According to PET-OMat-S (machine-learned potential), IrMoO5 [Amm2] (-0.8% biaxial strain in the (001) plane) has an average volume per atom of 13 A^3/atom.

At the MACE-MPA-0 (machine-learned potential) level, Zr₃NbTi₄Si₈ [Pmm2, no. 25] (-1.6% biaxial strain in the (001) plane) shows a strain energy per atom of 7.895 meV/atom and an average in-plane stress (σxx + σyy)/2 (tensile > 0) of -5.063 GPa.

According to PBEsol, RbC₈ [P6/mmm, no. 191] has a bulk modulus of 103 GPa.

At the PET-OMat-S (machine-learned potential) level, SbNbO₄ [Cmmm, no. 65] (at 4 GPa) shows a minimum optical phonon frequency ω_min at the Γ point (imaginary modes negative) of -187.5 cm^-1.

At the RPBE level, Cd₂NF [R3̄m, no. 166] (+1% uniaxial strain along [0001]) shows an average volume per atom of 16 A^3/atom.

According to LDA, MnNiP [P6̄2m, no. 189] (-3.6% biaxial strain in the (0001) plane) has a DOS within ~0.2 eV of EF of 0.895 states/eV per atom, a largest local magnetic moment (spin contribution) of 0.004 μ_B, an average in-plane stress (σxx + σyy)/2 (tensile > 0) of -5.922 GPa and a spin polarization P close to the Fermi level of -9.40 %.

According to PBE+D3(BJ), Ga₂SeS [R3m, no. 160] has an electron effective mass m* of 0.15 m0.

At the PBEsol level, TiCoCuAl [P4mm, no. 99] (-0.8% biaxial strain in the (001) plane) shows a DOS within ~0.2 eV of EF of 0.693 states/eV per atom, a mean Fermi speed of 3.002 10⁵ m/s, a strain energy per atom of 1.397 meV/atom and an average in-plane stress (σxx + σyy)/2 (tensile > 0) of -1.718 GPa.

At the GLLB-SC level, GeSi3O8 [Pmmm] (+1.6% biaxial strain in the (001) plane) shows a computed band gap Eg of 6.0 eV.

According to PBE+D3(BJ), ZnGeS3 [R3m] has a DOS within ~0.2 eV of EF of 0.250 states/eV per atom.

According to TPSS, Sn₂GeSi₅ [Cmm2, no. 35] (remark: doubtful: the gap is so narrow that the bands may be inverted) has a hole eff. mass (directional harmonic avg.) of 0.161 m0.

According to PBEsol, SnGeSi₂O₈ [Imm2, no. 44] (+2.4% biaxial strain in the (100) plane) (remark: doubtful) has a strain energy per atom of 19.47 meV/atom.

At the PBE level, Ge3Zn5O8 [Pm] shows a formation energy from the elements of -1.2 eV per atom.

At the rSCAN level, AlBNP [P3m1, no. 156] shows an average volume per atom of 11 A^3/atom.

At the revTPSS level, Sr2HfPbO6 [Fm-3m] shows an electron effective mass m* of 0.31 m0.

At the AM05 level, Hg₄ZnTe₅ [I4̄m2, no. 119] (+1.5% biaxial strain in the (110) plane) shows an average volume per atom of 35 A^3/atom.

According to PBEsol, marcasite-type OsP2 [Pnnm] has a bulk modulus of 228 GPa.

When BaS (Fm-3m) is measured, the band gap is 3.81 eV (NaCl structure, 2 K, indirect, X-Gamma). At the GW (G0W0@PBEsol) level, rock-salt BaS [Fm-3m] shows a computed band gap Eg of 3.5 eV.

At the LDA level, Ba₂TiNbO₆ [P4/mmm, no. 123] shows a DOS within ~0.2 eV of EF of 0.211 states/eV per atom.

According to PBE, HfMoO₅ [Pmn2₁, no. 31] (at 6 GPa) (remark: doubtful) has a hole eff. mass (directional harmonic avg.) of 3.295 m0.

At the r2SCAN level, AuCu3-type YIn3 [Pm-3m] (remark: without LO-TO splitting) shows a highest Γ-point phonon frequency of 164 cm^-1.

At the PBEsol+D3(BJ) level, SnMgO₂ [P2₁/m, no. 11] shows an average volume per atom of 15 A^3/atom.

At the PBEsol level, K₂OsBr₆ [Fm3̄m, no. 225] shows a DOS within ~0.2 eV of EF of 0.524 states/eV per atom, a spin polarization P close to the Fermi level of -95.26 % and a largest local magnetic moment (spin contribution) of 1.393 μ_B.

At the r2SCAN level, Cu3Au-type ZrIr₃ (+1% biaxial strain in the (001) plane) (remark: doubtful: differences from other cells or methods may come from unequal k-meshes, smearings or other settings) shows a minimum optical phonon frequency ω_min at the Γ point (imaginary modes negative) of 134.1 cm^-1.

According to PBE+D3(BJ), MgCuO₂ [Amm2, no. 38] (on the lattice of MgSnO2) has a computed band gap Eg of 0.0 eV.

At the PBEsol level, a sheet of NiClI (remark: doubtful) shows a vacuum work function of 5.9 eV.

According to MACE-MPA-0 (machine-learned potential), Ta₅NbN₃ [Cm, no. 8] (-1% biaxial strain in the (001) plane) has an average volume per atom of 13 A^3/atom.

At the MACE-MPA-0 (machine-learned potential) level, CoNiCu [Cm, no. 8] (-1% uniaxial strain along [010]) shows a strain energy per atom of 0.719 meV/atom and an axial stress under uniaxial loading (tensile positive) of -2.101 GPa.

At the PBEsol level, SnWO₅ [Pm, no. 6] (remark: without LO-TO splitting) shows a highest Γ-point phonon frequency of 877 cm^-1.

According to r2SCAN, In₃Ga₂AlAs₆ [Cm, no. 8] has an average volume per atom of 26 A^3/atom.

According to PBEsol, wurtzite MgTe [P63mc] has a minimum optical phonon frequency ω_min at the Γ point (imaginary modes negative) of 36.35 cm^-1 and a mean clamped-ion dielectric constant of 5.574.

When ZnS (F-43m) is measured, the formation enthalpy is -202.9 kJ/mol (sphalerite, 298 K). At the TPSS level, zinc-blende ZnS [F4̄3m, no. 216] (remark: doubtful: it includes the strain energy of another functional's geometry) shows a formation energy from the elements of -0.8 eV per atom.